DFT results

Zn7S5Se2 [I-4m2] was studied in Stillinger-Weber (force field), where its volume per atom equals 21 Å³ per atom.

Within MACE-MPA-0 (machine-learned potential), Ga2AlBAs4 [Pm] is found to have a bulk modulus of 70 GPa.

GaNbCGe [R3m] was studied in PET-OMAD-S (machine-learned potential), where its enthalpy of formation equals 0.3 eV/atom.

Within PET-OMat-S (machine-learned potential), LiZnP [F-43m] (+1% uniaxial strain along [001], other dimensions held) is found to have an energy difference ΔE with respect to the unstrained lattice of 0.666 meV/atom and a uniaxial stress σ (positive in tension) of 1.341 GPa.

Within LDA, AgInSSe [Cc] is found to have a volume per atom of 25 Å³ per atom.

GaScO3 [P3m1] was studied in PBE+D3(BJ), where its shear modulus (VRH average) equals 52.34 GPa, its Young's modulus (Voigt–Reuss–Hill average) equals 131.8 GPa, its elastic stiffness coefficient c11 equals 290.8 GPa, its elastic stiffness coefficient c12 equals 106.6 GPa and its elastic stiffness coefficient c13 equals 45.83 GPa.

Ba2SnTiO6 [P4/mmm] (+4.5% biaxial strain in the (001) plane) was studied in PET-OMat-S (machine-learned potential), where its lowest optical-branch frequency at the BZ center (negative for an imaginary mode) equals -295.4 cm⁻¹.

Within PBE+U, CsLaMnO4 [P4/nmm] is found to have a volume per atom of 16 Å³ per atom.